DFT results

RPBE//rev-vdW-DF2 gives Mo(PF3)6(g) + 3 O2(g) → Mo(s) + 6 POF3(g) (remark: this method missed its lab check, putting depositions too far uphill) a reaction energy without zero-point or thermal corrections of -13.59 eV, a free energy change of the reaction at 200 °C, 1 bar of each gas of -14.90 eV, a free energy change of the reaction at 300 °C, 1 bar of each gas of -15.16 eV and a free energy change of the reaction at 400 °C, 1 bar of each gas of -15.40 eV.